Simulation summary

Calculations on tetragonal ZrO2 with PBE0@PBE yield a calculated bandgap of 6.79 eV. As measured, ZrO2 (P42/nmc) has a band gap of 5.8 eV (tetragonal). With B3LYP, we obtain for GaNbO4 in #115 a calculated bandgap of 3.95 eV. With LAK, we obtain for TaW2N3 in #38 ((100) biaxial strain, ε = +3%) a calculated bandgap of 0.00 eV. Calculations on pyrite-type ZnSe2 with hybrid DFT (HSE06) yield a calculated bandgap of 1.66 eV. With PBE0, we obtain for PbSi3C4 in #25 (lattice parameters set to SnSi3C4 values) a calculated bandgap of 2.21 eV. With HSEsol, we obtain for HfSeO5 in Pnma a calculated bandgap of 4.44 eV. With RPBE, we obtain for a 2D slab of ordered W0.5Mo0.5Se2 (+3% in-plane biaxial strain) a calculated bandgap of 1.31 eV. With GW (G₀W₀@PBE), we obtain for rutile GeO2 in #136 (at p = 6 GPa) a calculated bandgap of 4.04 eV. When GeO2 (rutile, P42/mnm) at ambient pressure is measured, the band gap is 4.68 eV. With DFT (PBEsol), we obtain for ordered Sn0.5Ge0.5O2 in #65 ((001) biaxial strain, ε = -2%) a calculated bandgap of 0.78 eV. Calculations on TiNb2S4Se2 in #164 with AM05 yield a calculated bandgap of 0.00 eV. With hybrid DFT (HSE06), we obtain for wurtzite GaAs in #186 a calculated bandgap of 1.03 eV. In the lab, GaAs (phase not stated) shows a band gap of 1.42 eV (approximate, undoped). Calculations on L12 Au3Cu (uniaxial strain ε = +1% along [001]) with DFT (r2SCAN) yield a calculated bandgap of 0.00 eV. As measured, unstrained Au3Cu (ordered L1_2, Pm-3m) has a band gap of 0 eV (metallic, no gap). With PBE+D3(BJ), we obtain for VSe2 in #205 a calculated bandgap of 0.00 eV. Calculations on Hf3CN in #160 with SCAN yield a calculated bandgap of 0.00 eV. With GW (G₀W₀@LDA), we obtain for GeZrO4 in #65 a calculated bandgap of 3.13 eV. With PBE0, we obtain for ordered HgTe0.5S0.5 in #115 (lattice parameters set to Cd2TeS values) a calculated bandgap of 0.57 eV. Calculations on CsPbI3 in #38 with GLLB-SC yield a calculated bandgap of 2.40 eV. Calculations on GaN (strained +4.5% in shear between [1-100] and [0001]) with DFT (PBE) yield a calculated bandgap of 1.83 eV. In the lab, unstrained GaN (wurtzite, P63mc) shows a band gap of 3.39 eV (298 K). Calculations on Mo4As3P in C2 (+1% biaxial strain in the (100) plane, other dimensions held) with DFT-LDA yield a calculated bandgap of 0.00 eV. With GW (G₀W₀@PBE), we obtain for rock salt LiH ((111) biaxial strain, ε = -1%) a calculated bandgap of 4.81 eV. With DFT (PBE), we obtain for Li4C2PN3 in #38 a calculated bandgap of 2.24 eV. Calculations on SrScFeMnO6 in #146 with DFT (PBE) (remark: doubtful) yield a calculated bandgap of 0.32 eV. Calculations on CuSbBr4 in #10 (at p = 1 GPa) with DFT (PBEsol) yield a calculated bandgap of 0.82 eV. With LAK, we obtain for Sc2HfSiO7 in #8 a calculated bandgap of 5.15 eV.